r2SCAN+U gives AgNiAuF₆ [No. 163] a mean on site force constant (Ag) of 71 N/m, a mean on site force constant (Ni) of 220 N/m, a mean on site force constant (Au) of 320 N/m and a mean on site force constant (F) of 91 N/m.